Calculated properties

When a surface Zn atom (bonded to 3 O, and to Cl of the adsorbate; level with the adsorbate-free surface's top heavy atom) beside reacted SiMe3Cl (split into C3H9Si (on O) and Cl (on Zn)) on clean wurtzite ZnO(10-10) (adsorbed at an areal density of 0.75/nm²) is calculated with r²SCAN on r²SCAN+rVV10 geometries (remark: other products may be lower), the ground-state Bader charge of Zn is 1.25 e and the net Bader charge of the core-ionized zinc atom, core-hole charge included is 1.82 e. When an extra Zn atom in amorphous Ni50Ta50 (relaxed from the largest voids, mean over sites) is calculated with DFT (r2SCAN) (remark: a learned potential made the glass), the Bader partial charge of zinc at rest, not at the saddle point is -0.38 e, the atoms-in-molecules (AIM) volume of Zn at its stable site is 13.4 Å^3, the local magnetic moment of Zn in the relaxed position is 0 Bohr magnetons and the shortest interatomic distance from Zn after relaxation is 2.36 Å. We ran DFT (r2SCAN) on the In–Zn complex (In_{Ga}–Zn_{Ga}) in β-Ga2O3 (charge -1, on the Ga site with 6 O at 1.94 to 2.07 Å, atom: Zn with 6 O at 1.99 to 2.24 Å, part of the defect) and found that its ground-state Bader charge of Zn is 1.38 e. When a Zn atom (in C2H5Zn; bonded to C, and to 3 O of the surface) of the adsorbed product of the step O-H* + ZnEt2 → O-ZnEt* + C2H6 on hydroxyl-terminated monoclinic ZrO2 (-111) (terminal OH: 2.3 nm⁻², bridging OH: 2.3 nm⁻², H2O: 2.3 nm⁻²) (adsorbed at an areal density of 0.75/nm²) is calculated with r²SCAN on r²SCAN+rVV10 geometries (remark: the product may have lower forms), the ground-state Bader charge of Zn is 1.06 e, the net Bader charge of the core-ionized zinc atom, core-hole charge included is 1.64 e and the number of electrons gained by the adsorbate on core-hole formation from Bader analysis, which overestimates the charge transfer is 0.25. When Zn on C's site in W2C [P-31m] (the lowest of the inequivalent sites) is calculated with DFT (r2SCAN), the QTAIM atomic charge q(Zn) is -0.26 e, the μ(Zn) is 0 Bohr magnetons, the relaxation volume ΔV_rel is 7.5 Å^3, the d_min(Zn-C) is 2.16 Å and the d_min(Zn-W) is 2.41 Å. When one Zn adatom on free-standing monolayer 1H-MoS2 carrying a columnar O double substitution of S (where the atom settles on the sheet) is calculated with r²SCAN+rVV10, the electrons lost by Zn according to Bader charge analysis is 0.19 e, the Hirshfeld atomic spin moment, Zn is 0.00 Bohr magnetons, the net magnetic moment (spin) is 0.0 Bohr magnetons and the d_min(Zn–O) is 2.33 Å. We ran DFT (r2SCAN) on Zn diffusion via vacancies in Ni2Si [Pnma, orthorhombic] (Ni sublattice, paired with V_Ni, lattice parameters b < a < c) and found that its Bader charge on Zn at the saddle point is 0.27 e, its m_Zn at the TS is 0 Bohr magnetons, its saddle-point relaxation volume is 2.9 Å^3, its shortest Zn-Si interatomic distance at the saddle point is 2.40 Å and its shortest Zn-Ni interatomic distance at the saddle point is 2.50 Å. We ran DFT (r2SCAN) on Zn migration by the vacancy mechanism in Ti2CN [I41/amd] (an ordered alloy, on Ti's site, paired with a vacancy of Ti) and found that its Bader charge on Zn at the saddle point is 0.97 e, its m_Zn at the TS is 0 Bohr magnetons, its saddle-point relaxation volume is 6.0 Å^3, its shortest Zn-N interatomic distance at the saddle point is 2.00 Å, its shortest Zn-C interatomic distance at the saddle point is 2.05 Å and its shortest Zn-Ti interatomic distance at the saddle point is 2.52 Å. We ran DFT (r2SCAN) on Zn on Si's site in CoSi2 [Fm-3m] and found that its QTAIM atomic charge q(Zn) is 0.36 e, its μ(Zn) is 0 Bohr magnetons, its relaxation volume ΔV_rel is 3.2 Å^3, its d_min(Zn-Co) is 2.37 Å and its d_min(Zn-Si) is 2.67 Å.